First-principles data

r2SCAN+rVV10 run on cubic KCl (100) on top of trigonal Ge₂Sb₂Te₅ (0001) finished: work of interfacial separation = 0.193 J/m2, minimum distance across the interface d_min = 3.62 Å, interface dipole = -0.277 eV
r2SCAN+rVV10 run on cubic Au (111) on top of cubic Na₂Te (111) (remark: this method failed a lab check: work of separation) finished: work of interfacial separation = 0.632 J/m2
r2SCAN+rVV10 run on W (110) deposited on TaN-terminated Ta₂N (101̄1) finished: work of separation (WoS) = 3.83 J/m2, work of adhesion Wad (at most 2γ_metal) = 3.83 J/m2, contact angle (CA) = 91.1 °, interlayer distance at the interface = 1.59 Å
r2SCAN+rVV10 run on cubic Rh (111) on top of cubic Ir (111) finished: work of interfacial separation = 5.72 J/m2, minimum distance across the interface d_min = 2.68 Å, work function difference (Rh minus Ir) = -0.425 eV
r2SCAN+rVV10 run on cubic SrF₂ (110) on top of orthorhombic Bi₂S₃ (100) finished: work of interfacial separation = 0.352 J/m2, minimum distance across the interface d_min = 2.61 Å, interface dipole = -0.766 eV
r2SCAN+rVV10 run on Ir(001) on Y2Si2O7(110) (thortveitite structure) (remark: this method failed a lab check: a work of adhesion's change between two substrates) finished: work of separation (WoS) = 1.56 J/m2, work of adhesion Wad (at most 2γ_metal) = 1.56 J/m2, contact angle (CA) = 124 °
r2SCAN+rVV10 run on cubic SrS (100) on top of hexagonal CdS (101̄0) finished: work of interfacial separation = 0.525 J/m2, minimum distance across the interface d_min = 2.66 Å, interface dipole = -1.66 eV
r2SCAN+rVV10 run on P-4m2 CdZnTe2(100) [zincblende (110)] on F-43m ZnSe(110) finished: work of interfacial separation = 0.173 J/m2, minimum distance across the interface d_min = 2.73 Å, interface dipole = -0.214 eV